Formula & Symmetry & System & Method & Remark & Result \\
\hline
tetragonal F1 H3 K4 & I4/mmm & - & DFT (PBEsol) & - & average electron effective mass 0.79 m0 \\
hexagonal Br3 Fr1 Mn1 & P6₃/mmc & - & DFT (PBEsol) & not the ground state & average electron effective mass 1.38 m0 \\
Ba2GaTe4 & P21/m & Bi substituting for Te (site 2 of 3), 1 in 16 & hybrid DFT (HSE06) & doubtful: the k-mesh, or the interpolation on it, may be too coarse & ΔE_sub 2.36 eV \\
orthorhombic Ag5 S1 Se2 & Imm2 & (100) surface, 6.6 Å slab & DFT (PBEsol) & doubtful: the cells may differ in a second way, such as a distortion that only some of them made, so their differences needn't come from the stated change & surface energy γ 0.29 J/m² \\
tetragonal B2 Ta3 & P4/mbm & (101) surface, 4.3 Å slab & hybrid DFT (HSE06) & doubtful: it includes the strain energy of another functional's geometry & surface energy γ 3.92 J/m² \\
tetragonal As3 Cs1 Mg2 Zn2 & P-4m2 & neutral Cs-site vacancy, 32 atoms/cell & DFT (r2SCAN) & - & average outward displacement of the defect's nearest neighbors -0.006 angstrom; largest host-atom relaxation distance 0.065 angstrom \\
tetragonal Mg1 Pd6 Sc1 & P4/mmm & - & AM05 & - & density of states N(E) averaged over approximately EF ± 0.4 eV 0.835 states/eV per atom \\
orthorhombic Sc6 Si1 Zn5 & Cmmm & neutral Sc-site vacancy (8-fold site), 36-atom cell, chemical potentials of the pure elements & hybrid DFT (HSE06) & doubtful: it includes the strain energy of another functional's geometry & defect formation enthalpy ΔHf 2.09 eV \\
monoclinic ordered Ge₀.₁₂₅Si₀.₈₇₅ & C2/m & neutral native Si interstitial, 48 atoms/cell & hybrid DFT (HSE06) & - & calculated energy gap between occupied and unoccupied states 0.000 eV \\
trigonal Cd1 Cl6 In1 Rb1 & P312 & neutral H at an interstitial site, 27-atom cell, chemical potentials of the pure elements & hybrid DFT (HSE06) & - & defect formation enthalpy ΔHf 1.83 eV \\
monoclinic Cd1 Li1 Rb1 S2 & C2/m & neutral Li-site vacancy, 30-atom cell, chemical potentials of the pure elements & DFT (r2SCAN) & - & defect formation enthalpy ΔHf 3.59 eV \\
Fe4Ni & R-3m & (10-11) surface, 8.4 Å film & DFT (r2SCAN) & - & density of states N(E) averaged over approximately EF ± 0.2 eV 0.864 states/eV per atom; spin polarisation near the Fermi level -67.25 %; maximum spin magnetic moment on a single atom 3.112 Bohr magnetons \\
Cu1 Hf1 Sc2 & - & slab cut parallel to the (110) plane, approximately 9 Å thick, indexed in the unit cell of the ordered structure & DFT (PBEsol) & - & unit-cell parameter a 4.436 angstrom; b 7.859 angstrom; nearest-neighbor distance averaged over all atoms 2.708 angstrom; thickness excluding van der Waals radii 6.635 angstrom \\
monoclinic Hf1 Pt8 & C2/m & - & DFT (r2SCAN) & - & average volume per atom 15.7 A^3/atom \\
monoclinic S1 Se1 Si1 Sn2 Te2 & Cm & - & DFT (r2SCAN) & doubtful: the cell and its end members may not have kept one structure & mixing energy relative to Sn₂SiSe₃S and Sn₂SiTe₃S in the Cm structure 19.05 meV/atom \\
cubic Cd1 Cs2 F6 Ni1 & Fm-3m & - & DFT-LDA & not the ground state & maximum spin magnetic moment on a single atom 1.656 Bohr magnetons \\